| Formula | Space group | Theory | Remark | Result | measured |
|---|---|---|---|---|---|
| ε1-tricopper germanide | Pmmn | phonons alone in PBEsol, at 300 K | - | electronic mean free path ℓ at T = 300 K 13.3 nm | - |
| trigonal HfNb$_{6}$Mo$_{5}$ | P3m1 | phonons alone in PBEsol, at 300 K | - | electronic mean free path ℓ at T = 300 K 6.9 nm | - |
| monoclinic Sc$_{5}$Si$_{2}$S$_{3}$ | C2/m | phonons alone in PBEsol, at 300 K | - | electronic mean free path ℓ at T = 300 K 13.2 nm | - |
| Sr7LaO8 | Fm-3m | phonons alone in PBEsol, at 300 K | - | electronic mean free path ℓ at T = 300 K 10.3 nm | - |
| LiCa2Ni3H9 | P-3m1 | phonons alone in PBEsol, at 300 K | - | electronic mean free path ℓ at T = 300 K 37.2 nm | - |
| tetragonal ScCuAl$_{4}$ | P4/mmm | phonons alone in PBEsol, at 300 K | - | electronic mean free path ℓ at T = 300 K 16.7 nm | - |
| orthorhombic tungsten hemicarbide | Pbcn | the Boltzmann equation for a metal (on r2SCAN's electron-phonon coupling, with PBEsol's spin-orbit correction) | - | electronic mean free path ℓ at T = 300 K 3.1 nm; resistivity due to electron-phonon scattering at 300 K 45.88 μΩ·cm; line resistivity at 8 nm linewidth and 300 K (square cross-section, r2SCAN with any spin-orbit coupling correction) 51.8 μΩ·cm; τ$_{Drude}$ (300 K, r2SCAN, SOC-corrected where applicable) 5.7 fs; r2SCAN electrical resistivity anisotropy ratio (max/min, including any SOC correction) 1.55; ρ$_{ph}$(300 K) along the best-conducting direction (r2SCAN, SOC-corrected where applicable) 39.65 μΩ·cm | resistivity 76 μΩ cm (orthorhombic) |
| cubic ScZr$_{3}$Ru$_{4}$ | Im-3m | phonons alone in PBEsol, at 300 K | - | electronic mean free path ℓ at T = 300 K 35.4 nm | - |
| orthorhombic ScHfZrN$_{3}$ | Imm2 | phonons alone in PBEsol, at 300 K | - | electronic mean free path ℓ at T = 300 K 9.0 nm | - |
| AgCa2N | P-1 | phonons alone in PBEsol, at 300 K | - | electronic mean free path ℓ at T = 300 K 15.6 nm | - |
| tetragonal hafnium silicon telluride | P4/nmm | phonons alone in PBEsol, at 300 K | relaxed again to a c axis 8% shorter than its try's | electronic mean free path ℓ at T = 300 K 18.5 nm | - |
| tetragonal NaNiGa$_{2}$Al$_{4}$ | P4/mmm | phonons alone in PBEsol, at 300 K | - | electronic mean free path ℓ at T = 300 K 12.5 nm | - |
| tetragonal NbZn$_{2}$Ga | P4/mmm | phonons alone in PBEsol, at 300 K | - | electronic mean free path ℓ at T = 300 K 25.3 nm | - |
| cubic Dy$_{2}$CuAg | Fm-3m | phonons alone in PBEsol, at 300 K | - | electronic mean free path ℓ at T = 300 K 6.8 nm | - |
| orthorhombic CsIn$_{2}$SbAs | Pmmn | phonons alone in PBEsol, at 300 K | - | electronic mean free path ℓ at T = 300 K 9.4 nm | - |
| cubic CaMgNi$_{2}$H$_{6}$ | Fm-3m | phonons alone in PBEsol, at 300 K | - | electronic mean free path ℓ at T = 300 K 23.4 nm | - |
| hexagonal Zr$_{5}$BSb$_{3}$ | P6$_{3}$/mcm | phonons alone in PBEsol, at 300 K | - | electronic mean free path ℓ at T = 300 K 10.3 nm | - |
| tetragonal Sc$_{4}$SiSe$_{3}$ | I4/mmm | phonons alone in r2SCAN, at 300 K | - | electronic mean free path ℓ at T = 300 K 7.6 nm; phonon-limited electrical resistivity at 300 K (r2SCAN, including any spin-orbit correction) 23.32 μΩ·cm | - |
| cubic CaNiH$_{3}$ | Pm-3m | phonons alone in PBEsol, at 300 K | - | electronic mean free path ℓ at T = 300 K 57.5 nm | - |
| SmPd5Ag2 | I4/mmm | phonons alone in PBEsol, at 300 K | - | electronic mean free path ℓ at T = 300 K 24.0 nm | - |
| tetragonal NiCu$_{3}$Zn$_{2}$ | P4/mmm | phonons alone in PBEsol, at 300 K | - | electronic mean free path ℓ at T = 300 K 27.8 nm | - |
| B2 ruthenium monosilicide | - | phonons alone in PBEsol, at 300 K | - | electronic mean free path ℓ at T = 300 K 44.6 nm | - |
| K2YO2 | P-3m1 | phonons alone in PBEsol, at 300 K | - | electronic mean free path ℓ at T = 300 K 117.9 nm | - |
| tetragonal Li$_{2}$CaO | P4/nmm | phonons alone in PBEsol, at 300 K | - | electronic mean free path ℓ at T = 300 K 8.9 nm | - |